Calculated properties

* clean NiSi(010) surface (indexed in Pnma with b as the shortest axis), surface Si atom (bonded to 4 Ni, and to N of the adsorbate; level with the adsorbate-free surface's top heavy atom) beside intact adsorbed pyrrole, coverage 0.89 × 10¹⁴ cm⁻²: r2SCAN ΔSCF on r2SCAN+rVV10 geometries (remark: its lab check passed, but had no case like this; the thin slab distorts; the surface is metastable, as it has a lower form) Si 2p3/2 BE (vs. E_F, one-point calibration to experiment) 99.83 eV, Si 2p3/2 binding energy shift relative to the substrate peak 0.26 eV, Si 2p3/2 core-level shift excluding final-state screening, relative to the same line of the substrate 0.30 eV, final-state (screening) contribution to the Si 2p3/2 binding energy shift from the substrate line -0.04 eV
* C at a subsurface interstitial site of Al-terminated θ-CuAl2(001), 1.4 C atoms/nm², lowest-energy site 2.15–5 Å below the surface: RPBE on rescaled rev-vdW-DF2 geometries (remark: the same calculation in rev-vdW-DF2 missed its lab check on pure metals) reaction energy for CH4(g) → C(absorbed) + 2 H2(g) (negative if exothermic) 2.93 eV, ΔE relative to on-surface C 0.53 eV
* (2×1)-reconstructed Si(100) surface with each dimer atom capped by a single H, gain peak (mostly the C-H stretch of CH bonded to two C) in the infrared difference spectrum (after less before, reacting groups only, field normal to the surface, 20 cm-1 line width) of the step Si-H* + CoCp2 → Si-C5H5* + CoH(C5H5), lateral cell size 1.2 nm²: r2SCAN+rVV10 (remark: the product may have lower forms) harmonic frequency 3211 1/cm
* AlSc [No. 221], silicon diffusion by exchange with a vacancy, starting from Si_Sc + V_Sc, lowest-energy pair with Si moved to the Al site: PBEsol on r2SCAN geometries (remark: the same calculation in r2SCAN missed its lab check; the whole cell distorts, so it may depend on the cell's size; may not be converged with the cell's size) Q at fixed vacancy concentration 0.80 eV
* amorphous In-Ga-Zn oxide (In:Ga:Zn = 1:2:1), O atom (bonded to 3 In; 2.99 Å from the defect) at interstitial H (charge +1; as a hydroxyl; nearest metals Ga at 2.4 Å, Ga at 2.5 Å, Zn at 2.9 Å, In at 3.1 Å and Ga at 3.2 Å): LAK on r2SCAN geometries (remark: such values missed their lab check; a learned potential made the glass; the sign means little, as η is near 1) C_Q (e²qQ/h) of ¹⁷O -4.05 MHz
* amorphous Ga-Zn oxide (Ga:Zn = 1:1), O atom (of a hydroxyl; neighbours Ga at 1.86 Å (which has 4 O), Zn at 2.02 Å (4 O); H at 0.986 Å; 0.99 Å from the defect) at interstitial H (charge +1; as a hydroxyl; nearest metals Ga at 2.3 Å, Ga at 2.3 Å, Zn at 2.4 Å, Ga at 2.7 Å and Zn at 3.0 Å), 1 eV broadening, energy scale calibrated to ZnO's measured peak: r2SCAN with half a core hole (remark: such values missed their lab check; a learned potential made the glass; includes a lasting rearrangement of the glass) oxygen K-edge XAS onset (0.25 Mb cross-section threshold) 534.00 eV, absorption-weighted mean photon energy ⟨E⟩ at the O K edge from 528 to 548 eV 540.33 eV, X-ray absorption peak energy E_p (O K edge, 1st of 2 peaks) 537.1 eV, O K-edge NEXAFS peak energy (2nd peak out of 2) 539.6 eV
* amorphous In-Zn oxide (In:Zn = 1:2), O atom (bonded to 1 In and 2 Zn; to 2 In and 2 Zn without the defect; 2.23 Å from the defect) at an O vacancy (charge 0; the missing O was bonded to 2 In and 2 Zn; nearest metals Zn at 2.1 Å, Zn at 2.2 Å, In at 2.3 Å, In at 2.6 Å and Zn at 3.3 Å): r2SCAN meta-GGA (remark: such values missed their lab check; a learned potential made the glass) C_Q (e²qQ/h) of ¹⁷O -4.29 MHz, electric field gradient asymmetry parameter 0.66
* a free-standing (011) film of 8 cation layers cut from monoclinic (P21/c) Hf0.5Zr0.5O2, Hf and Zr in alternate planes, with 1 NH3 taken up on each face per 38 Å² cell: r2SCAN+rVV10 (remark: not checked against measurements; sensitive to the arrangement of H) mean bond distance of NH2 bridging 2 cations on the side with the higher vacuum level 2.29 angstrom, average Bader charge q(NH2) at sites with 2 nearest-neighbour cations on the face of higher vacuum level -0.60 e, ⟨M–O⟩ bond length of 3-coordinated O at the higher-vacuum-level termination 2.11 angstrom, avg. O Bader charge (bound to 3 cations, higher-E_vac face) -1.32 e, average bond length of OH bonded to 1 cation on the surface with the higher vacuum level 1.95 angstrom, ⟨q_Bader⟩ for OH coordinated by 1 cation on the higher-E_vac surface -0.66 e
* interstitial H near the interface of pseudomorphic Si on Si0.75Ge0.25(001), 4.1 Å into the Si0.75Ge0.25 from interface 1, bonded to 2 Si at charge +1, bonded to 1 Si at charge -1: r2SCAN meta-GGA (remark: one site in one model; a metastable level in HSE06; the same calculation in HSE06 missed its lab check) Fermi level position above the Si0.75Ge0.25 VBM where the stable charge state changes between +1 and 0 0.42 eV, Fermi level position above the Si0.75Ge0.25 VBM where the stable charge state changes between 0 and -1 0.20 eV
* 4H-SiC [P63mc], interstitial Rh, 4H polytype, charge +1, spin 1, about C3v symmetry, nucleus: Rh with 6 Si at 2.17 to 2.58 Å and 6 C at 2.18 to 2.33 Å, part of the defect and with the most spin: HSE06 hybrid DFT (remark: the ground state is unsure) atomic spin population (Voronoi partitioning) 1.113 electrons, N_p↑ − N_p↓ in the atom's PAW sphere -0.004 electrons, d-orbital spin population in the atom's PAW sphere 1.119 electrons
* InGaZnO4 in the amorphous phase, O atom (bonded to 2 In and 2 Zn; to 2 In and 1 Zn without the defect; 3.96 Å from the defect) at an O vacancy (charge +2; the missing O was bonded to 1 In, 1 Ga and 2 Zn; nearest metals Zn at 2.2 Å, Zn at 2.4 Å, Ga at 2.5 Å, In at 2.6 Å and Ga at 3.5 Å): r2SCAN meta-GGA (remark: not checked against measurements; a learned potential made the glass; without the cell's charged background, about 0.2 eV higher per unit of positive charge; with the core hole its sign may differ) initial-state oxygen 1s core-electron binding energy minus its mean value in the film without defects 0.71 eV, O 1s BE shift (initial state only, same atom, defective minus pristine) 0.35 eV
* rhombohedral perovskite AlLaO3, silicon incorporated on the aluminum sublattice paired with a vacant aluminum site, C1 geometry, q = -2: RPBE at r2SCAN's lattice mean Si–O distance (defect Si to 2 O neighbours) 1.758 angstrom
* Ti diffusion along the coincidence interface of Ru(0001) with Ti-terminated TiN(111), matched at 16:13 surface cells, rotated by 13.9°, TiN strained by 0.3% and 0.3%: r2SCAN meta-GGA (remark: this method missed its lab check; an idealized interface) energy barrier for migration along [2-1-10] of the pair formed by Ti on a Ru site and a Ru vacancy 2.49 eV, energy barrier for migration along [01-10] of the pair formed by Ti on a Ru site and a Ru vacancy 2.49 eV
* MoCp2Cl2 adsorbed on Mo(110) precovered with 3.4 C2H5 per nm², simulation cell of 1.75 nm² in the surface plane: rev-vdW-DF2 (remark: an adsorbed state may be short-lived; it may split as it lands) net adsorbate charge (Bader partitioning of the electron density) -1.62 e, adsorbate-induced work function change 0.37 eV, highest harmonic vibrational frequency of the adsorbate 3156 1/cm
* added Ti atom in a-SiN:H (H content 20 at.%), charge state 0, averaged over the lowest-energy site in each cell: r2SCAN meta-GGA (remark: the glass is a bond-switching model) QTAIM charge of Ti 1.62 e, N↑ − N↓ 1.5 μ_B
* monoclinic O2Zr, carbon incorporated on the oxygen sublattice paired with magnesium incorporated on the zirconium sublattice, charge -1, spin 1/2, on the O site with 3 Zr at a mean 2.09 Å, about C1 symmetry, nucleus: O with 3 Zr at 2.04 to 2.13 Å, 2.81 Å from the atom with the most spin: HSE06 hybrid DFT (remark: this charge is never the stable one; the sign means little, as η is near 1) ¹⁷O C_Q 0.88 MHz, asymmetry parameter η 0.92
* a shorted capacitor of polar (Pca21) HfO2 (001) between Ti-ended TiN(111) electrodes, 8 cation planes thick, rock-salt TiN strained to fit the film, abrupt single-domain model, polarization counted from cubic fluorite, with 1/2 O removed for each outermost cation at its top interface, at the top electrode: PBEsol with a finer k-mesh on r2SCAN+rVV10 geometries (remark: the same calculation in r2SCAN+rVV10 missed its lab check; electrons in the film probably pin an interface's barrier; includes any change in the interface's bonding) switching-induced shift of the electron injection barrier (P away from minus toward the electrode) 0.69 eV
* formation of [RuO(C3H2O4)(H2O)3] from [Ru(OH)4(H2O)2] and C3H4O4 in aqueous solution with release of 2 H2O, ligand, in any protonation state: malonate: PBE0-D3(BJ)/SMD//B3LYP-D4 with no outer waters (remark: not checked against measurements, and ωB97M-V/SMD's mean absolute error on binding constants is 9.3 log units) logarithmic equilibrium constant log K at 25 °C 10.4
* AlN2Ti [No. 141], iridium diffusion by exchange with a vacancy, atomically ordered alloy, impurity substituting for nitrogen and paired with a vacant nitrogen site: r2SCAN meta-GGA (remark: this method missed its lab check; diffusion in real samples may be far faster) diffusion activation energy at the equilibrium vacancy concentration, N2 reference 6.57 eV
* amino-functionalized m-HfO2(001) with bridging NH2 at 3.8 per nm² and bridging OH at 3.8 per nm², recoil ejection of H from the surface, hydrogen at a depth of 1.39 Å from the slab's highest atom, attached through 1 H–O bond, recoiling perpendicularly outward, 0 K, 1.06 nm² cell: r2SCAN+rVV10 on r2SCAN geometries (remark: not checked against measurements) E_removal (neutral H to infinite separation, unrelaxed) 5.26 eV
* wurtzite ZnO, clean (10-10) surface, ordered monolayer of the thiol C12H10S (R-SH → RS* + H*, R = biphenyl-4-yl, H* on a surface anion), surface density 2.39 molecules per nm², 2 in each cell: optB88-vdW on rev-vdW-DF2 geometries (remark: not checked against measurements) grafting energy per molecule from the vapour onto the ungrafted surface (favourable when negative) -2.91 eV
* w-AlN, scandium incorporated on the aluminum sublattice paired with a vacant aluminum site, charge 0, spin 3/2, about Cs symmetry, nucleus: Al with 4 N at 1.87 to 1.89 Å, 1.87 Å from the atom with the most spin, mean of 2 alike, the higher in isotropic coupling's size of 2 such: HSE06 hybrid DFT (remark: the sign means little, as η is near 1) ²⁷Al quadrupolar coupling constant 2.67 MHz, asymmetry parameter η 0.96
* CH3CH(CH3)NCHCH3 adsorbed on Co/Si-terminated CoSi2(110): rev-vdW-DF2 (remark: this method missed its lab check) E_ad (negative = bound) -1.69 eV, reaction energy to form it from the gases CH4, NH3 and H2 2.83 eV
* (Y, W) co-doped rutile TiO2 with 2 Y and 1 W on Ti sites in 16 formula units, energetically preferred among sampled configurations, mechanically free, P1 structure: DFT (PBEsol) (remark: not checked against measurements; the rutile cell can't hold a distortion that may lower it) calculated energy gap 1.98 eV
* (001)-oriented polar orthorhombic Hf0.5Zr0.5O2 (space group Pca2_1) between short-circuited (110)-oriented tungsten electrodes, 8 cation planes thick, ordered alloy, bcc W strained to fit the film, abrupt single-domain model, polarization counted from cubic fluorite, with Sr in place of all the outermost cations and 1 O removed for each outermost cation at its top interface, polarized away from the top interface: r2SCAN+rVV10 (remark: the same calculation in HSE06 missed its lab check) electron Schottky barrier height with polarization pointing away from the interface 1.02 eV, electron Schottky barrier height with polarization pointing toward the interface 2.08 eV, E_F − E_V at the interface that the polarisation points away from 3.60 eV, hole barrier height for polarization directed toward the interface 2.55 eV
* neutral complex [Fe(CH2N5)(CH3N5)(OH)2(H2O)2] in water, octahedral, sextet, ligand bound by 2 ring N, protonated at ring N; ligand, in any protonation state: 5-aminotetrazolate: ωB97M-V/SMD//B3LYP-D4 with no outer waters HOMO level -8.671 eV, lowest unoccupied molecular orbital (LUMO) energy (state may be diffuse) -0.616 eV, implicit solvation energy -203.5 kJ/mol, electric dipole moment 17.46 D
* an N vacancy near the interface of amorphous Al2O3 on amorphous Si3N4, 1.2 Å into the amorphous Si3N4 from interface 2, at a site bonded to 3 Si, Fermi level at the VBM of amorphous Si3N4, against N2 molecules: HISS (remark: one site in one model; not checked against measurements) E^f (q = -1) 8.01 eV
* C vacancy near the SiO2/SiC (4H) interface on the polar faces, structure model 3, 1.2 Å into the 4H-SiC from interface 1, the Si face, (0001), of 4H-SiC against SiO2, at a site bonded to 4 Si, Fermi level at the VBM of 4H-SiC, against graphite: HISS (remark: one site in one model; the defect moves or rebonds away from this site; not checked against measurements) E^f (q = +2) 1.25 eV, E^f (q = +1) 3.10 eV
* ordered ZnSe0.25S0.75 [No. 215], phosphorus incorporated on the selenium sublattice, ordered phase of the alloy: r2SCAN with HSE06 band edges + a polaron self-interaction correction (remark: may be too deep; the host's gap may be too narrow; this method missed its lab check) acceptor ionization energy (0/1−) 0.82 eV, (0/1−) level's depth below the conduction band minimum 2.22 eV
* the aqueous cleavage of the Si-Si bond of Si(OH)3-SiH2PH2 (a cluster model of phosphorus-doped silicon) by F⁻, 3 further explicit waters, etchant at 1 mol/L, associative path: PBE0-D3(BJ)/SMD//B3LYP-D4 (remark: this method missed its lab check) free energy of activation ΔG_act (25 °C, max. rise from reactants or any prior minimum) 49.0 kJ/mol, log10 of the Eyring rate constant per bond (s⁻¹) at 25 °C and 1 M etchant 4.2
* bixbyite In2O3 [Ia-3], Al on In's site next to Mo on In's site, charge +2, spin 1/2, on the In site with 6 O at a mean 2.18 Å and the In site with 6 O at a mean 2.19 Å, about C1 symmetry, nucleus: In with 6 O at 2.12 to 2.38 Å, 3.35 Å from the atom with the most spin: HSE06 hybrid DFT (remark: rough, as it's sensitive to the k-mesh; the isotropic part lacks core polarization) smallest-magnitude principal component of the indium-115 hyperfine interaction 35.8 MHz, intermediate-magnitude principal value of the ¹¹⁵In hyperfine tensor 35.8 MHz, largest-magnitude principal value of the ¹¹⁵In hyperfine tensor 37.3 MHz
* gas-phase ligand exchange Al(CH3CH(CH3)O)(CH3)2 + GeH4 → AlH(CH3CH(CH3)O)(CH3) + GeH3CH3: ωB97M-V//ωB97X-D3(BJ) Eckart transmission coefficient for the highest-energy transition state at 100 °C 1.1, Eckart transmission coefficient for the highest-energy transition state at 200 °C 1.1, Eckart transmission coefficient for the highest-energy transition state at 300 °C 1, Eckart transmission coefficient for the highest-energy transition state at 400 °C 1